Relaxed structures from a DFT study of Li on Zn's site next to a vacancy of Se in ZnSe (F-43m)

They can include metastable forms, forms that only their symmetry keeps from distorting, and reference structures, such as a clean host or a free molecule. Many lattices were held, and may come from another functional. Learned potentials proposed many of the starting structures, and made any amorphous part.

A supercell with the defect (1 Li, 107 Se and 107 Zn atoms, charge +1), relaxed in r2SCAN:
215
Lattice="0 16.9995 0 -16.9995 0 0 0 0 16.9995" pbc="T T T"
Zn -14.187 2.812 0.032
Zn -11.334 5.666 -0.001
Zn -0.01 11.282 0.011
Zn -5.719 16.989 0.01
Se -9.922 1.423 1.416
Se -4.268 1.452 1.371
Se -12.747 4.253 1.414
Se -7.098 4.263 1.407
Se -1.417 4.262 1.417
Se -15.577 7.078 1.416
Se -9.916 7.084 1.416
Se -4.253 7.082 1.42
Se -12.737 9.902 1.407
Se -7.092 9.908 1.423
Se -1.414 9.883 1.415
Se -15.548 12.734 1.373
Se -9.917 12.746 1.42
Se -4.264 12.736 1.445
Se -12.736 15.582 1.417
Se -7.116 15.586 1.416
Se -15.579 1.42 1.458
Zn -8.525 0.016 2.846
Zn -14.115 0.059 2.797
Zn -11.333 2.849 2.833
Zn -16.941 2.883 2.798
Zn -5.702 2.867 2.826
Zn -14.15 5.666 2.833
Zn -8.505 5.676 2.839
Zn -2.835 5.667 2.836
Zn -16.984 8.474 2.846
Zn -11.324 8.495 2.839
Zn -5.67 8.495 2.835
Zn -14.134 11.299 2.826
Zn -8.505 11.33 2.835
Zn -2.815 11.28 2.817
Zn -11.332 14.164 2.836
Zn -5.72 14.184 2.818
Zn -3.188 0.378 3.182
Zn -16.621 13.814 3.185
Se -7.081 1.418 4.249
Se -4.247 4.241 4.247
Se -15.582 9.919 4.248
Se -4.248 9.919 4.248
Se -12.759 12.753 4.248
Se -7.081 12.752 4.248
Se -12.727 1.425 4.268
Se -1.375 1.449 4.264
Se -15.576 4.272 4.267
Se -9.912 4.254 4.253
Se -12.746 7.088 4.252
Se -7.08 7.085 4.253
Se -1.42 7.082 4.254
Se -9.915 9.919 4.253
Se -1.442 12.736 4.264
Se -15.549 15.627 4.265
Se -9.918 15.58 4.254
Se -4.263 15.556 4.264
Zn -11.32 0.003 5.676
Zn -5.7 0.005 5.699
Zn -14.157 2.843 5.665
Zn -8.501 2.841 5.673
Zn -2.825 2.864 5.7
Zn -16.996 5.679 5.676
Zn -11.336 5.664 5.668
Zn -5.665 5.663 5.665
Zn -14.159 8.499 5.673
Zn -8.5 8.5 5.672
Zn -2.835 8.495 5.67
Zn -16.994 11.3 5.7
Zn -11.337 11.335 5.665
Zn -5.664 11.336 5.664
Zn -14.135 14.174 5.701
Zn -8.505 14.165 5.67
Zn -2.815 14.183 5.721
Zn -0.012 16.989 5.715
Se -15.58 1.42 7.08
Se -9.911 1.422 7.087
Se -4.249 1.418 7.081
Se -12.748 4.252 7.087
Se -7.082 4.254 7.082
Se -1.407 4.262 7.097
Se -15.578 7.089 7.087
Se -9.916 7.084 7.082
Se -4.253 7.085 7.08
Se -12.746 9.917 7.082
Se -7.078 9.922 7.077
Se -1.423 9.908 7.092
Se -9.915 12.747 7.08
Se -15.582 12.751 7.081
Se -4.248 12.752 7.08
Se -12.737 15.592 7.097
Se -7.092 15.577 7.092
Se -1.414 15.586 7.116
Zn -14.167 0.006 8.51
Zn -8.508 0.007 8.507
Zn -2.846 0.016 8.524
Zn -16.994 2.832 8.511
Zn -11.333 2.836 8.504
Zn -5.673 2.841 8.501
Zn -14.164 5.667 8.504
Zn -8.502 5.672 8.502
Zn -2.839 5.676 8.504
Zn -16.993 8.492 8.508
Zn -11.328 8.498 8.502
Zn -5.673 8.5 8.5
Zn -14.159 11.326 8.501
Zn -8.5 11.327 8.5
Zn -2.835 11.33 8.505
Zn -16.984 14.154 8.525
Zn -11.324 14.161 8.504
Zn -5.67 14.165 8.505
Se -12.751 1.421 9.92
Se -7.088 1.422 9.91
Se -1.416 1.423 9.921
Se -15.579 4.248 9.92
Se -9.917 4.253 9.916
Se -4.253 4.254 9.911
Se -12.747 7.083 9.916
Se -7.082 7.084 9.916
Se -1.416 7.083 9.916
Se -15.578 9.912 9.91
Se -9.916 9.918 9.916
Se -4.253 9.919 9.915
Se -12.746 12.747 9.912
Se -7.08 12.747 9.915
Se -1.42 12.746 9.917
Se -15.577 15.584 9.921
Se -9.916 15.584 9.916
Se -4.254 15.58 9.917
Zn -16.99 0.009 11.334
Zn -11.334 0.001 11.333
Zn -5.676 0.003 11.32
Zn -8.504 2.836 11.332
Zn -2.834 2.849 11.333
Zn -11.338 5.662 11.338
Zn -5.668 5.664 11.336
Zn 0.001 5.665 11.333
Zn -14.164 8.495 11.333
Zn -8.502 8.498 11.328
Zn -2.839 8.495 11.324
Zn -16.996 11.323 11.32
Zn -11.336 11.331 11.335
Zn -5.665 11.335 11.337
Zn -14.151 14.166 11.333
Zn -8.505 14.16 11.324
Zn -2.836 14.164 11.332
Zn -14.175 2.825 11.351
Se -4.268 1.424 12.727
Se -7.087 4.252 12.748
Se -1.414 4.253 12.746
Se -9.917 7.083 12.747
Se -4.253 7.088 12.746
Se -12.748 9.913 12.748
Se -7.082 9.918 12.746
Se -1.407 9.902 12.737
Se -15.576 12.732 12.727
Se -9.912 12.747 12.746
Se -12.746 15.585 12.746
Se -7.098 15.592 12.737
Se -1.418 15.583 12.737
Se -15.588 1.41 12.767
Se -9.921 1.421 12.751
Se -12.754 4.246 12.753
Se -15.578 7.078 12.75
Se -4.248 12.753 12.759
Zn -2.798 0.058 14.116
Zn -2.826 11.299 14.134
Zn -16.943 14.201 14.117
Zn -5.701 14.174 14.135
Zn -8.512 0.006 14.166
Zn -11.352 2.825 14.174
Zn -5.665 2.842 14.157
Zn -0.032 2.812 14.186
Zn -14.175 5.648 14.174
Zn -8.504 5.667 14.164
Zn -2.833 5.666 14.15
Zn -16.994 8.488 14.166
Zn -11.333 8.495 14.164
Zn -5.673 8.499 14.159
Zn -14.157 11.335 14.157
Zn -8.501 11.327 14.159
Zn -11.333 14.166 14.15
Zn -14.188 16.964 14.188
Se -12.767 1.411 15.588
Se -7.083 1.421 15.578
Se -1.458 1.421 15.578
Se -15.589 4.233 15.588
Se -9.921 4.249 15.578
Se -4.268 4.273 15.575
Se -12.751 7.079 15.578
Se -7.087 7.089 15.578
Se -1.416 7.078 15.577
Se -15.578 9.917 15.578
Se -9.91 9.912 15.578
Se -4.248 9.919 15.582
Se -12.727 12.732 15.575
Se -1.374 12.733 15.55
Se -7.081 12.751 15.582
Se -15.58 15.54 15.579
Se -9.921 15.584 15.577
Se -4.266 15.626 15.55
Zn -3.185 13.815 16.624
Li -16.865 0.135 16.864
Zn -2.797 2.884 16.941
Zn -14.116 14.202 16.941
Zn -11.334 0.01 16.99
Zn -8.512 2.834 16.993
Zn -16.99 5.665 16.99
Zn -5.676 5.68 16.996
Zn -14.166 8.488 16.994
Zn -8.508 8.492 16.993
Zn -2.845 8.475 16.984
Zn -11.32 11.324 16.996
Zn -5.699 11.3 16.994
Zn -8.524 14.155 16.985
